Calculated properties

Task: estimate the LAK on r2SCAN geometries result for an O atom (bonded to 4 In; 3.98 Å from the defect) at an O vacancy holding two H (charge +2; as one H on metal and a hydroxyl; the missing O was bonded to 3 In and 1 Zn; nearest metals In at 2.0 Å, In at 2.5 Å, In at 2.6 Å, Zn at 2.6 Å and In at 3.6 Å) in amorphous InGaZnO_x (In/Ga/Zn molar ratio 5/1/3) (remark: such values missed their lab check; a learned potential made the glass).
Answer: ¹⁷O QCC (C_Q) -2.08 MHz